{"formula": "silica on top of 4H-SiC(11-20), slab 3 of 3", "xc": "r²SCAN+rVV10", "remark": "an idealized interface; not checked against measurements", "inverse interface capacitance with both electronic and lattice screening [m²/F]": 3.8, "relaxed-ion EOT penalty [Å]": 1.3}
{"formula": "CoPt(101) on top of palladium monosilicide (011)", "xc": "r²SCAN+rVV10", "W_sep [J/m²]": 3.31, "shortest distance across the interface [Å]": 2.24, "contact potential difference Φ(CoPt) − Φ(PdSi) [eV]": 0.14}
{"formula": "P-3m1 Ni2In3(0001) on Pnma MoO3(100)", "xc": "r²SCAN+rVV10", "shortest distance across the interface [Å]": 1.97, "interface dipole [eV]": -2.25}
{"formula": "nickel(111)/thortveitite-type scandium disilicate (110) interface", "xc": "r²SCAN+rVV10", "interface distance d_int [Å]": 2.03}